Simulation summary

Formula; Case; Theory; Remark; G(reactant complex) − G(separated reactants) at 25 °C [kJ/mol]; Transition-state Gibbs energy with respect to the separated reactants at 25 °C (Si-O bond forming, Si-H bond breaking, 2 hydrogen transfers) [kJ/mol]; Product-complex free energy at 25 °C, referenced to the free reactants [kJ/mol]
water attack on SiH(SiH₃)₂-H (a cluster analogue of silicon) with Si–H bond rupture in aqueous media; 1 further explicit water, in pure water, direct path with no adduct; ωB97M-V/SMD//B3LYP-D4; this method missed its lab check; 20.1; 164.4; -23.3